Simulation summary

Within HSE06 ΔSCF on r2SCAN+rVV10 geometries, a surface O atom (bonded to 3 Al; accepting an H bond from O; 3.0 Å below the adsorbate-free surface's top heavy atom) beside intact adsorbed BF3 on amorphous Al$_2$O$_3$ with a surface OH density of 7.2 nm⁻² (adsorption density 0.90 nm⁻²) (remark: its lab check passed, but had no case like this; one small patch, and a learned potential made the glass; the surface is metastable, as it has a lower form; a bond of the surface opens) is found to have an O 1s core ionization energy (relative to the vacuum level of the surface with no adsorbate, calibrated using one experimental peak) of 535.96 eV and an oxygen 1s core-electron binding energy shift (ΔCEBE) from the same level in the substrate of -0.03 eV.
interstitial F in amorphous In-Ga-O with an In/Ga atomic ratio of 1/5 (fluoride site in the -1 state, F bound to 2 In (2.15, 2.30 Å), E$_F$ at the CB edge, ref. ½F$_2$) was studied in HISS (remark: a learned potential made the glass; not checked against measurements; one site in one model), where its defect formation energy E^f[X^q] for q = -1 equals -3.58 eV.
An In atom (bonded to 5 O; 3.20 Å from the defect) at interstitial H (charge -1; as H on metal; nearest metals Zn at 1.6 Å, In at 1.8 Å, In at 3.0 Å, Ga at 3.2 Å and In at 3.2 Å) in amorphous In-Ga-Zn oxide (In:Ga:Zn = 4:1:1) was studied in r2SCAN (remark: not checked against measurements; a learned potential made the glass; usually not the lowest form at this charge; without the cell's charged background, about 0.2 eV higher per unit of positive charge; with the core hole its sign may differ), where its initial-state contribution to the In 1s binding energy shift from the average over In atoms in the defect-free film equals -0.20 eV and its initial-state In 1s core-level binding energy shift relative to the same atom in the defect-free structure equals -0.08 eV.
Within optB88-vdW//r2SCAN+rVV10, a full inhibitor layer of 3-hexyne (bound by hexyne → C6H9* + ½ H2) on Co(0001) (clean surface) (1.47 nm² surface unit cell, packing density 3.4 molecules/nm²) (remark: r2SCAN+rVV10 missed its lab check on layers' densities and losses) is found to have an average reaction energy per molecule of -1.81 eV and a ΔE for re-adding the most weakly bound molecule to the layer of -1.08 eV.
monoclinic (P21/c) HfO2 with Lu on 12.5% of the cation sites and Nb on 12.5% of the cation sites (stress-free, one quasi-random Hf24Lu4Nb4O64 cell) was studied in PBEsol, where its orientationally averaged static dielectric constant, clamped cell equals 19.9, its ε$_{min}$^S (static, smallest principal value) equals 16.0, its ε$_2$^S (static, ε$_1$^S ≤ ε$_2$^S ≤ ε$_3$^S, principal values) equals 20.6 and its largest eigenvalue of the static dielectric tensor at fixed strain equals 23.0.
polar o-HfO$_2$ with 6.25% of the cations replaced by Al and 1.56% of the O sites left vacant as compensation (lattice-matched to the polar phase's (111) plane under +3% biaxial strain, own minimum-energy orientation, cation disorder from a single Hf$_{30}$Al$_2$O$_{63}$ SQS) was studied in LDA (remark: not checked against measurements; the best-oriented polar phase is strongly distorted), where its energy with respect to the monoclinic-phase film equals 39.1 meV per formula unit.
A freestanding 1.11-nm-thick (100)-oriented thin film of cubic W (Im-3m) (7 ML thick) was studied in PBEsol on rescaled r2SCAN geometries (remark: not checked against measurements; the relaxation wasn't fully converged), where its excess energy with respect to bulk at 0 K equals 0.773 eV atom⁻¹ and its effective surface energy γ$_{eff}$ at 0 K (excess energy per nominal area) equals 4.35 J/m².
bcc Mo(100) capped with a thin melt-quenched Al$_2$O$_3$ layer (surface cell of 159 Å², layer of 50 atoms/nm², ensemble average over 2 samples) was studied in r2SCAN (remark: a learned potential made the layer; the bare face reconstructs in this cell), where its d_Mo-Al (mean, added atom–substrate bonds) equals 2.95 Å and its d_Mo-O (mean, added atom–substrate bonds) equals 2.16 Å.
the elementary step CO$_2$* → CO* + O* on O-covered Rh(111) with 6.0 preadsorbed O atoms per nm² (in-plane cell area 1.01 nm²) was studied in rev-vdW-DF2 (remark: this method missed its lab check on clean surfaces' barriers; the barrier may be too high, as the path starts above the reactants' lowest state), where its E$_a$ from the adsorbed reactant equals 1.33 eV, its reverse activation barrier from the separately adsorbed products equals 1.41 eV, its transition-state energy referenced to the vapor-phase reactant equals 1.04 eV and its transition-state destabilization relative to the clean surface, both energies referenced to the gas (positive = less stable) equals 0.73 eV.
A Ga atom (bonded to 4 O; 3.87 Å from the defect) at an O vacancy holding one H (charge +1; as H on metal; the missing O was bonded to 1 In and 2 Ga; nearest metals Zn at 2.0 Å, In at 2.3 Å, Ga at 2.7 Å, Ga at 3.1 Å and Ga at 3.4 Å) in amorphous phase of In-Ga-Zn-O with 1:4:1 cation stoichiometry was studied in LAK on r2SCAN geometries (remark: such values missed their lab check; a learned potential made the glass; includes a lasting rearrangement of the glass), where its ⁷¹Ga quadrupolar coupling constant C_Q equals 17.7 MHz.
gaseous Htfac⁻ (doublet, anion of: trifluoroacetylacetone (enol)) was studied in ωB97X-D3(BJ), where its zero-point energy equals 2.641 eV.
the homogeneous gas reaction in which MoBr$_4$ and SiH$_2$Cl$_2$ swap ligands to yield MoBr$_3$Cl and SiH$_2$BrCl was studied in ωB97X-D3(BJ), where its entropy of activation at 298 K and 1 bar relative to the separated reactants on the triplet path equals -167.7 J/(mol K) and its ZPE(TS) − ZPE(separated reactants) for the triplet channel equals 2.9 kJ mol⁻¹.
A C atom (bonded to 3 H and Al; one of 3 alike) of intact adsorbed AlMe3 on α-cristobalite SiO$_2$ (101) with a trimethylsiloxy grafting density of 2.4 nm⁻² and a surface OH density of 2.4 nm⁻² (adsorption density 0.61 nm⁻²) was studied in r2SCAN+rVV10 (remark: one of several forms of this termination), where its smallest bond length d(C–H) equals 1.09 Å, its largest bond length d(C–H) equals 1.10 Å, its C–Al bond length equals 1.98 Å and its z − z(top heavy atom of the adsorbate-free surface) equals -0.5 Å.
The reaction O-H* + HfCp(NMe2)3 → O-Hf(C5H5)(NMe2)2* + HNMe2 (HfCp(NMe2)3 = (cyclopentadienyl)tris(dimethylamido)hafnium) at a full inhibitor layer of pivalic acid (bound by tBuCOOH + OH* → C5H9O2* + H2O; 3.3 per nm²), less one molecule per cell, on amorphous HfO2 with 6.7 OH per nm² (1.19 nm² cell) was studied in r2SCAN+rVV10 (remark: one patch of a glass that a learned potential made), where its H–N distance between the reacting atoms in the transition state equals 1.34 Å, its Hf–O distance between the reacting atoms in the transition state equals 2.30 Å, its O–H distance between the reacting atoms in the transition state equals 1.19 Å and its Hf–N distance between the reacting atoms in the transition state equals 2.29 Å.
Within B2GP-PLYP-D3(BJ)//ωB97X-D3(BJ), the gas-phase dissociative electron attachment e⁻ + CH2Ph → C7H6 (SMILES [CH]c1ccccc1) + H⁻ (parent molecule: benzyl radical) (remark: not checked against measurements; spin-contaminated; a ground state's spin is unsure) is found to have a 0 K thermochemical threshold energy of 4.15 eV.
the dissociative (e,2e) reaction of gas-phase TiCl$_4$(AsH$_3$) leading to neutral TiCl$_3$(AsH$_3$) and the Cl⁺ ion was studied in B2GP-PLYP-D3(BJ)//ωB97X-D3(BJ) (remark: not checked against measurements), where its 0 K thermochemical threshold energy equals 16.41 eV.
the gas-phase reaction Si(NH2)(NMe2)3 → Si(NH2)(NMe2)2 + NMe2 was studied in a collision-limit estimate on r2SCAN-D4//PBE0-D3(BJ) (remark: not checked against measurements), where its common logarithm of an upper bound on the high-pressure-limit rate constant in s⁻¹ at 200 °C equals -20.1, its common logarithm of an upper bound on the high-pressure-limit rate constant in s⁻¹ at 300 °C equals -13.0 and its common logarithm of an upper bound on the high-pressure-limit rate constant in s⁻¹ at 400 °C equals -8.0.
Cobalt substituting for nickel (Co$_{Ni}$) in trigonal Ni$_2$Al$_3$ (P-3m1) was studied in PBEsol (remark: not checked against measurements), where its formation energy relative to the most stable Co site in the extreme Ni-rich limit, where a native defect has zero formation energy equals 0.14 eV, its formation energy relative to the most stable Co site in the extreme Al-rich limit, where a native defect has zero formation energy equals 0.00 eV and its ΔE$_f$ relative to the most stable Co site (midpoint chemical potentials) equals 0.00 eV.
Within PBEsol ΔSCF on r2SCAN+rVV10 geometries, a surface Sr atom (bonded to 8 O; 0.2 Å below the surface's top heavy atom; one of 8 alike) of bare tetragonal SrTiO3(001), SrO-ended (remark: its lab check passed, but had no case like this; the real surface's full reconstruction is left out) is found to have a strontium 3d5/2 core-electron binding energy shift (ΔCEBE) from the same level in the substrate of 0.84 eV.
An O atom (bonded to 3 Zn at 1.81 to 1.91 Å) in amorphous GaZnO_x (Ga/Zn = 2/1) (defect-free quenched configuration #2) was studied in LAK on r2SCAN geometries (remark: such values missed their lab check; a learned potential made the glass), where its C_Q(¹⁷O) equals 4.85 MHz.
A Ga atom (bonded to 4 O; 3.83 Å from the defect) at interstitial H (charge +1; as a hydroxyl; nearest metals Zn at 2.5 Å, Zn at 2.5 Å, In at 2.5 Å, Ga at 2.8 Å and Ga at 2.8 Å) in amorphous phase of In-Ga-Zn-O with 4:2:3 cation stoichiometry was studied in HSE06 on r2SCAN geometries (remark: such values missed their lab check; a learned potential made the glass), where its ⁷¹Ga quadrupolar coupling constant C_Q equals 20.0 MHz.
SiHOH* dissociation to OH* + SiH* over the Ru/Si-terminated CsCl-type RuSi(110) slab was studied in rev-vdW-DF2, where its O–Si distance in the transition state, breaking bond equals 2.25 Å, its ν‡ (magnitude of the imaginary frequency, fixed slab) equals 188 cm^-1, its Bader charge on the adsorbate in the transition state (net) equals -0.15 e and its zero-point energy contribution to the forward activation barrier equals -0.01 eV.
An In atom (neighbours O at 2.00, 2.13 and 2.15 Å; H at 1.73 Å; nearest metal Zn at 3.29 Å; 1.73 Å from the defect) at an O vacancy holding one H (charge -1; as H on metal; the missing O was bonded to 3 In and 1 Zn; nearest metals Zn at 1.5 Å, Zn at 1.7 Å, Zn at 1.8 Å, Zn at 2.4 Å and Zn at 3.2 Å) in amorphous InGaZnO$_4$ was studied in LAK ΔSCF on r2SCAN geometries (remark: not checked against measurements; a learned potential made the glass; metals trap two of the electrons, and in HSE06 such forms are almost never as stable as charge +1; includes a lasting rearrangement of the glass; without the cell's charged background, about 0.2 eV higher per unit of positive charge), where its In 3d core-level binding energy shift relative to the In average in the defect-free film equals -0.18 eV.
a single Mo adatom on bare β-Mo2N(001) was studied in r2SCAN+rVV10 (remark: this method missed its lab check on barriers; the adatom is metastable, as it's lower once it enters or rearranges the surface; the slab's magnetism may be an artefact), where its ΔE$_{hop}$, easy direction equals 0.665 eV.